Computed values

monoclinic HfO$_{2}$, Se atom occupying an O lattice site, charge +1, spin 1/2, on the O site with 3 Hf at a mean 2.08 Å, about C1 symmetry, nucleus: O with 3 Hf at 2.05 to 2.25 Å, 2.44 Å from the atom with the most spin by PBEsol on HSE06 geometries (remark: this charge is never the stable one) -> isotropic ¹⁷O hyperfine coupling a -29.7 MHz, axial ¹⁷O hyperfine coupling b (A∥ = a + 2b) -31.8 MHz, quadrupole coupling eQVzz/h of ¹⁷O -1.81 MHz, net spin on the atom (in its Voronoi cell) 0.202 electrons
theta-Al$_{2}$O$_{3}$, defect pair of a Hf atom occupying an Al lattice site and a Hf atom occupying an Al lattice site, charge +1, spin 1/2, on the Al site with 6 O at a mean 1.93 Å and the Al site with 6 O at a mean 1.93 Å, about Cs symmetry, nucleus: O with 2 Al at 1.79 to 1.94 Å and 2 Hf at 2.15 to 2.16 Å, 2.15 Å from the atom with the most spin by DD-PBE0 on HSE06 geometries -> isotropic ¹⁷O hyperfine coupling a 2.29 MHz, axial ¹⁷O hyperfine coupling b (A∥ = a + 2b) -4.50 MHz, quadrupole coupling eQVzz/h of ¹⁷O -1.75 MHz, net spin on the atom (in its Voronoi cell) 0.066 electrons